First-principles data

r²SCAN+rVV10 gives Bi3B5O12 (Pnma) an effective mass of holes in the b direction of 2.2 mₑ, a m*_h,∥c of 2.9 mₑ and an a-axis hole effective mass of 5.2 mₑ.
r²SCAN gives K2UO4 (I4/mmm) a m_h* (ab plane) of 4.1 mₑ and a m*_h,∥c of 30 mₑ.